Simulation summary

Formula	System	Functional	Remark	Segregation energy to the second atomic layer, referenced to the eighth layer (negative if favorable) [eV]	Energy of the substituent in layer 3 relative to layer 8 (negative if favourable) [eV]	8th-to-top-layer segregation energy including loss of the site's H as ½ H₂(g), negative if favoured [eV]
Si(111) surface with H termination	neutral S atom on Si's site, 1.15 nm² simulation cell	r²SCAN+rVV10	this method missed its lab check	0.06	0.02	-1.29